[the Bethe-Salpeter equation (on r2SCAN's bands)] Ca3Rh2O6 (space group C2/m, No. 12): lowest singlet exciton binding energy from the Bethe–Salpeter equation = 1.354 eV, exciton singlet–triplet splitting = 436.2 meV
[DFT (PBE)] LiGa2SbO6 (space group R3, No. 146): ΔH_f = -1.69 eV atom⁻¹
[r2SCAN+rVV10] RbTl2BS3 (space group P21/m, No. 11): theoretical density = 5.54 g/cm³, cohesive energy per atom = 3.78 eV atom⁻¹
[r2SCAN meta-GGA] Ag5Ge (space group R32, No. 155): total magnetic moment per atom = 0.00 μ_B/atom